We ran rev-vdW-DF2 on NH$_{2}$ on Ir(111) in the presence of preadsorbed acac (1.9 ligands/nm²) (1.61 nm² cell, acac: acetylacetonate) (remark: this method missed its lab check on clean surfaces; the clean surface's cell may differ in width) and found that its adsorption energy difference from the bare surface (positive if weaker) is 0.16 eV.

We ran r2SCAN+rVV10//rev-vdW-DF2 on CHOH(ads) on O-precovered Mo(110) with an O areal density of 6.2 × 10^14 cm⁻² (supercell area of 1.12 nm²) (remark: the same calculation in rev-vdW-DF2 missed its lab check on clean surfaces; an adsorbed state may be short-lived) and found that its adsorption energy difference from the bare surface (positive if weaker) is 0.22 eV.